crystal  space group  theory  second-order elastic constant C33 [GPa]  second-order elastic constant C44 [GPa]  ν (Hill average)  longitudinal sound speed in the polycrystalline material [km/s]  polycrystalline transverse sound velocity [km/s]  Debye temperature derived from elastic moduli [K]
Ni2CuAl4  I4/mmm  HSE06  205.1  88.85  0.275  6.740  3.757  522.5